According to RPBE ΔSCF on r2SCAN+rVV10 geometries, a surface Ti atom (bonded to 5 N, and to N of the adsorbate; level with the adsorbate-free surface's top heavy atom; one of 3 alike) beside reacted Sn(NMe2)4 (split into C6H18N3Sn (on Ti) and C2H6N (on Ti)) on clean (100)-oriented TiN surface (coverage 0.86 × 10¹⁴ cm⁻²) (remark: its lab check passed, but had no case like this; its calibration, in a metal, may not carry over; other products may be lower) has a Ti 2p3/2 binding energy (referenced to the Fermi level, calibrated to one measured line) of 455.03 eV.